Computed values

Formula  Symmetry  System  Functional  Remark  Result
HfW2TiO8  Cmm2  -1.5% biaxial strain in the (001) plane  LDA  -  density of states within about 0.4 eV of the Fermi level 0.492 states/eV per atom
HfSn₃Se₈ (hafnium tin selenide)  Pm3̄m, cubic  under an applied pressure of 4 GPa  PBEsol  -  density of states within about 0.4 eV of the Fermi level 0.686 states/eV per atom
Ti₄Ir₇Ge₆ (titanium iridium germanide)  Im3̄m, cubic  constrained to the Ti₄Co₇Ge₆ lattice  PBE  -  density of states within about 0.4 eV of the Fermi level 0.437 states/eV per atom
TaPI  P6̄m2, hexagonal  P6̄m2 ordering, 30% unlike pairs  r2SCAN+D3(BJ)  -  density of states within about 0.4 eV of the Fermi level 0.598 states/eV per atom
Ti₂CrN₃ (titanium chromium nitride)  C2/c, monoclinic  -  PBE  -  density of states within about 0.4 eV of the Fermi level 0.462 states/eV per atom; spin polarisation near the Fermi level 8.57 %; largest spin moment on one atom 2.408 μB
MnGa4  Im-3m  -  PBE  doubtful  density of states within about 0.4 eV of the Fermi level 0.357 states/eV per atom
FeTaO2Se2  P2/m  -1.5% uniaxial strain along [001]  AM05  -  density of states within about 0.4 eV of the Fermi level 0.523 states/eV per atom; largest spin moment on one atom 3.118 μB
SnSi3  P3m1  -  PBEsol  -  density of states within about 0.4 eV of the Fermi level 0.175 states/eV per atom
CdCoO3  P4/mmm  started as P4/mmm  LDA+U  -  density of states within about 0.4 eV of the Fermi level 0.459 states/eV per atom; spin polarisation near the Fermi level -53.28 %; largest spin moment on one atom 1.911 μB
Ge₂Si₅C₅  Cm, monoclinic  -  rVV10  -  density of states within about 0.4 eV of the Fermi level 0.140 states/eV per atom
Zr₂Pt₃S₂Se₈  P3̄m1, trigonal  +2.4% axial strain in the [112̄0] direction  optB88-vdW  -  density of states within about 0.4 eV of the Fermi level 0.191 states/eV per atom
ordered Ta₀.₅Nb₀.₅WSe₄  P6̄m2, hexagonal  -1.5% axial strain in the [112̄0] direction  r2SCAN+rVV10  -  density of states within about 0.4 eV of the Fermi level 0.351 states/eV per atom
ordered ScTaAl₁.₅Ga₀.₅Si₂  C2, monoclinic  -  PBE  -  density of states within about 0.4 eV of the Fermi level 0.654 states/eV per atom
KCo₂Mg₉ intermetallic  P6/mmm, hexagonal  constrained to the KCo₂In₉ lattice  PBEsol  -  density of states within about 0.4 eV of the Fermi level 0.681 states/eV per atom
InB₇P₈  Pmm2, orthorhombic  -  r2SCAN+D3(BJ)  -  density of states within about 0.4 eV of the Fermi level 0.076 states/eV per atom
VTa₂NbS₈ (vanadium tantalum niobium sulfide)  Pmmm, orthorhombic  -  r²SCAN  -  density of states within about 0.4 eV of the Fermi level 0.428 states/eV per atom; spin polarisation near the Fermi level 28.45 %; largest spin moment on one atom 1.610 μB
ordered Ta₀.₂₅Nb₀.₇₅N  C2, monoclinic  C2 ordering, 44% unlike pairs  PBEsol  -  density of states within about 0.4 eV of the Fermi level 0.112 states/eV per atom; energy relative to the C2 order with 50% unlike pairs -0.509 meV/atom
Li₂SrTa₂Se₇ (lithium strontium tantalum selenide)  I4/mmm, tetragonal  constrained to the Li₂SrTa₂S₇ lattice  PBE  -  density of states within about 0.4 eV of the Fermi level 0.212 states/eV per atom
VSiC₂  P3m1, trigonal  moments aligned ferromagnetically  PBE  -  density of states within about 0.4 eV of the Fermi level 0.518 states/eV per atom; spin polarisation near the Fermi level 13.56 %; largest spin moment on one atom 0.509 μB
ordered Al₁.₅Ga₁.₅N₂Sb  Amm2, orthorhombic  -  optB88-vdW  doubtful  density of states within about 0.4 eV of the Fermi level 0.261 states/eV per atom
AgCuMn₂As₂ (silver copper manganese arsenide)  Pm, monoclinic  -  PBE  -  density of states within about 0.4 eV of the Fermi level 0.458 states/eV per atom; largest spin moment on one atom 3.417 μB
Zr₂Nb₄C₃N₃  P3m1, trigonal  -1.2% (101̄0) biaxial strain  PBE  -  density of states within about 0.4 eV of the Fermi level 0.287 states/eV per atom; energy relative to the unstrained cell 6.623 meV/atom; mean in-plane stress, positive in tension -7.542 GPa
Ta2NbMoCo8  P3m1  -  PBE  -  density of states within about 0.4 eV of the Fermi level 1.480 states/eV per atom; spin polarisation near the Fermi level -11.66 %; largest spin moment on one atom 1.129 μB
RuCo₃Si₈ (ruthenium cobalt silicide)  R3̄m, rhombohedral  under an applied pressure of 4 GPa  LAK  -  density of states within about 0.4 eV of the Fermi level 0.311 states/eV per atom
CrTi₆C₄Al  P6̄m2, hexagonal  -  PBEsol  -  density of states within about 0.4 eV of the Fermi level 0.450 states/eV per atom; spin polarisation near the Fermi level 5.41 %; largest spin moment on one atom 2.482 μB
Ti8Si5Ge3  Cm  at 8 GPa  PBE  -  density of states within about 0.4 eV of the Fermi level 0.554 states/eV per atom
Sn4GeSi7  Cm  -  r2SCAN+rVV10  -  density of states within about 0.4 eV of the Fermi level 0.110 states/eV per atom
TaMo₃S₈ (tantalum molybdenum sulfide)  P6̄m2, hexagonal  +3% (0001) biaxial strain  PBE  -  density of states within about 0.4 eV of the Fermi level 0.179 states/eV per atom
BaSr₂Nb₃O₉ (barium strontium niobium oxide)  P4/mmm, tetragonal  -  PBEsol  doubtful  density of states within about 0.4 eV of the Fermi level 0.235 states/eV per atom
TaW₅N₆ (tantalum tungsten nitride)  Pm, monoclinic  -0.8% (001) biaxial strain  optB88-vdW  -  density of states within about 0.4 eV of the Fermi level 0.453 states/eV per atom
Cr₂MnSb₃ (chromium manganese antimonide)  P3̄m1, trigonal  -1% (0001) biaxial strain  r²SCAN  -  density of states within about 0.4 eV of the Fermi level 0.434 states/eV per atom; spin polarisation near the Fermi level 23.88 %; largest spin moment on one atom 3.451 μB
VSeS  P-6m2  -  LDA  -  density of states within about 0.4 eV of the Fermi level 0.679 states/eV per atom; spin polarisation near the Fermi level -6.90 %; largest spin moment on one atom 0.513 μB